Simulation summary

| Crystal | Case | Functional | Remark | C_Q(¹⁷O) [MHz] | Quadrupolar asymmetry parameter η_Q |
|---|---|---|---|---|---|
| low-density amorphous InGaZnO₄ (5.53 g/cm³) | O atom (bonded to 2 In and 2 Zn; 3.05 Å from the defect) at an O vacancy (charge 0; the missing O was bonded to 2 In and 1 Ga; nearest metals In at 1.5 Å, Ga at 1.7 Å, In at 2.5 Å, Zn at 3.2 Å and In at 3.5 Å) | r2SCAN | such values missed their lab check; a learned potential made the glass | 2.65 | 0.84 |